Simulation summary

Compound	Space group	Theory	Cell volume per atom [Å³/atom]
Ba2SrPbTe4	P2/m, #10	r2SCAN meta-GGA	40.1